First-principles data

rev-vdW-DF2 run on α-cristobalite SiO2(101) with 4.9 single silanols per nm², band of the O-H stretch of weakly hydrogen-bonded OH bonded to Si (the higher in wavenumber of 2 such; 2 modes per cell) at the reacting site before the step O-H* + Hf(MeCp)2Me(OMe) → O-Hf(MeCp)2(OMe)* + CH4, 1.6 nm² cell finished: average length of the bonds undergoing the stretching vibration = 0.976 angstrom